Within r²SCAN on HSE06 geometries, a nearest-neighbor Sc_Al–V_N pair in wurtzite aluminium nitride (charge 0, spin 1/2, about Cs symmetry, nucleus: Sc with 4 N at 2.08 to 2.88 Å, part of the defect and with the most spin) (remark: transition-metal guests' couplings missed their lab check; the orbital term is left out, and may be large) is found to have a ⁴⁵Sc isotropic hfc constant of 51.6 MHz and a b(⁴⁵Sc) (where A∥ = a + 2b) of 27.6 MHz.

Within DD-PBE0 on HSE06 geometries, a nearest-neighbor Sc_Hf–Si_Hf pair in monoclinic hafnium dioxide (charge -2, spin 1/2, about C1 symmetry, nucleus: Sc with 7 O at 2.05 to 2.31 Å, part of the defect, 2.88 Å from the atom with the most spin) (remark: transition-metal guests' couplings missed their lab check) is found to have a ⁴⁵Sc isotropic hfc constant of 6.43 MHz and a b(⁴⁵Sc) (where A∥ = a + 2b) of 0.74 MHz.